Computed values

Cu₂SbTe (P-6m2) | MACE-MPA-0 (machine-learned potential) | VRH shear modulus G 14.87 GPa | E_Hill 41.54 GPa | elastic constant C11 91.29 GPa | elastic constant C12 65.12 GPa | elastic constant C13 53.16 GPa | elastic constant C33 84.61 GPa